Computed values

Compound  Case  Theory  Remark  Result
glassy TiSi₂O₆  one H2 molecule, bottleneck in one glass cell, saddle-point geometry, ring composition 3 Ti + 3 Si + 6 O, center-to-nearest-atom distance 2.16 Å in the unperturbed host, shortest contact r(H···O) = 2.19 Å  r2SCAN+rVV10  a learned potential made the glass  highest harmonic frequency of the guest (host atoms fixed) 4460 1/cm; guest harm. vib. freq. (2nd highest, glass fixed) 690 1/cm; ω_harm of the guest (3rd highest mode, fixed host) 600 1/cm; 4th highest guest harmonic frequency in the frozen-host approximation 410 1/cm; 5th highest guest harmonic frequency in the frozen-host approximation 190 1/cm
O-vacancy defect in a-In-Ga-Zn-O of metal composition In:Ga:Zn = 3:2:1 (atomic)  3-site average, 2 In + 1 Ga around O  hybrid DFT (HSE06)  a learned potential made the glass; not checked against measurements  E_m,min for one vacancy hop, q = +2 0.72 eV
substitutional hafnium at the Zr site in the 180° polarization domain wall lying on (010) in Pca2_1 Hf₀.₅Zr₀.₅O₂  with tetragonal displacements inverted across the wall and no slip of the polar layers, giving local Pbca order, alternating cation planes normal to c, charge state 0, defect occupying (0.5, 0, 0.5) in reduced coordinates of the nonpolar parent, 53 Å² of wall per defect  HSE06 on r2SCAN+rVV10 geometries  not checked against measurements  trapping energy of the defect at the domain wall, positive if attractive 0.003 eV; absolute energy difference between the two domains 0.001 eV
Ru(0001), with a quarter layer of O in hcp hollows (2×2)  O atom (bonded to C, and to Ru of the surface) of intact adsorbed CF3COOH, coverage 0.99 per nm²  PBEsol ΔSCF on r2SCAN+rVV10 geometries  not checked against measurements  O 1s binding energy shift relative to O bonded to C in gas-phase CF₃COOH (work function of the adsorbate-free surface added) -1.85 eV